Simulation summary

Crystal, Method, Remark, Result
a single Pd adatom at a B step (with a triangular microfacet) of Rh(111), transition-state theory on r2SCAN+rVV10 with PBEsol's prefactor, "this method missed its lab check on barriers; the slab's magnetism may be an artefact; only a scale, as the barrier is under 3 kT", on-terrace surface-diffusion hopping rate per path at 400 °C 1.4e+11 s⁻¹
one adsorbed magnesium atom at a step with a triangular microfacet (B type) on the (111) surface of gold, transition-state theory on RPBE with r2SCAN+rVV10's prefactor, "the same calculation in r2SCAN+rVV10 missed its lab check on barriers; only a scale, as the barrier is under 3 kT", on-terrace surface-diffusion hopping rate per path at 250 °C 2.2e+11 s⁻¹; on-terrace surface-diffusion hopping rate per path at 400 °C 3.6e+11 s⁻¹
isolated Bi adatom on Ti(0001) at an A step (square microfacet), transition-state theory on RPBE with PBEsol's prefactor, "the same calculation in r2SCAN+rVV10 missed its lab check on barriers; only a scale, as the barrier is under 3 kT", on-terrace surface-diffusion hopping rate per path at 25 °C 2.7e+11 s⁻¹; on-terrace surface-diffusion hopping rate per path at 100 °C 3.4e+11 s⁻¹; on-terrace surface-diffusion hopping rate per path at 250 °C 4.4e+11 s⁻¹; on-terrace surface-diffusion hopping rate per path at 400 °C 5.1e+11 s⁻¹
isolated In adatom on Re(0001) at an A step (square microfacet), transition-state theory on RPBE with r2SCAN+rVV10's prefactor, "the same calculation in r2SCAN+rVV10 missed its lab check on barriers; only a scale, as the barrier is under 3 kT", on-terrace surface-diffusion hopping rate per path at 25 °C 1.7e+11 s⁻¹; on-terrace surface-diffusion hopping rate per path at 100 °C 2.5e+11 s⁻¹; on-terrace surface-diffusion hopping rate per path at 250 °C 3.8e+11 s⁻¹; on-terrace surface-diffusion hopping rate per path at 400 °C 4.8e+11 s⁻¹
single Sn adatom at a close-packed step on the Ag(100) surface, transition-state theory on r2SCAN+rVV10, this method missed its lab check on barriers, on-terrace surface-diffusion hopping rate per path at 25 °C 57 s⁻¹; on-terrace surface-diffusion hopping rate per path at 100 °C 7700 s⁻¹; on-terrace surface-diffusion hopping rate per path at 250 °C 2.1e+06 s⁻¹; on-terrace surface-diffusion hopping rate per path at 400 °C 4.6e+07 s⁻¹
single Cu adatom at a close-packed step on the V(110) surface, transition-state theory on RPBE with PBEsol's prefactor, the same calculation in r2SCAN+rVV10 missed its lab check on barriers; the program warned about an electronic state, on-terrace surface-diffusion hopping rate per path at 25 °C 6.2e+08 s⁻¹; on-terrace surface-diffusion hopping rate per path at 100 °C 3e+09 s⁻¹; on-terrace surface-diffusion hopping rate per path at 250 °C 1.8e+10 s⁻¹; on-terrace surface-diffusion hopping rate per path at 400 °C 4.9e+10 s⁻¹
isolated Ta adatom on Pd(111) at an A step (square microfacet), transition-state theory on r2SCAN+rVV10 with PBEsol's prefactor, "this method missed its lab check on barriers; the adatom is metastable, as it's lower once it enters or rearranges the surface; the program warned about an electronic state; the slab's magnetism may be an artefact; the prefactor is assumed, and may be tenfold off; only a scale, as the barrier is under 3 kT", on-terrace surface-diffusion hopping rate per path at 400 °C 2.5e+11 s⁻¹
one adsorbed platinum atom at a step with a triangular microfacet (B type) on the (0001) surface of hafnium, transition-state theory on PBEsol, the same calculation in r2SCAN+rVV10 missed its lab check on barriers, on-terrace surface-diffusion hopping rate per path at 25 °C 6.5e+06 s⁻¹; on-terrace surface-diffusion hopping rate per path at 100 °C 8.2e+07 s⁻¹; on-terrace surface-diffusion hopping rate per path at 250 °C 1.5e+09 s⁻¹; on-terrace surface-diffusion hopping rate per path at 400 °C 7.4e+09 s⁻¹
one adsorbed magnesium atom at a step with a triangular microfacet (B type) on the (111) surface of aluminum, transition-state theory on PBEsol with r2SCAN+rVV10's prefactor, "the same calculation in r2SCAN+rVV10 missed its lab check on barriers; only a scale, as the barrier is under 3 kT", on-terrace surface-diffusion hopping rate per path at 25 °C 3.5e+11 s⁻¹; on-terrace surface-diffusion hopping rate per path at 100 °C 5.3e+11 s⁻¹; on-terrace surface-diffusion hopping rate per path at 250 °C 8.4e+11 s⁻¹; on-terrace surface-diffusion hopping rate per path at 400 °C 1.1e+12 s⁻¹
a single Pt adatom at an A step (with a square microfacet) of Ni(111), transition-state theory on r2SCAN+rVV10 with RPBE's prefactor, this method missed its lab check on barriers, on-terrace surface-diffusion hopping rate per path at 25 °C 9.6e+09 s⁻¹; on-terrace surface-diffusion hopping rate per path at 100 °C 2.6e+10 s⁻¹
a single Ta adatom at an A step (with a square microfacet) of Pt(111), transition-state theory on r2SCAN+rVV10 with PBEsol's prefactor, "this method missed its lab check on barriers; the adatom is metastable, as it's lower once it enters or rearranges the surface; the slab's magnetism may be an artefact", on-terrace surface-diffusion hopping rate per path at 25 °C 2.2e+10 s⁻¹; on-terrace surface-diffusion hopping rate per path at 100 °C 5.8e+10 s⁻¹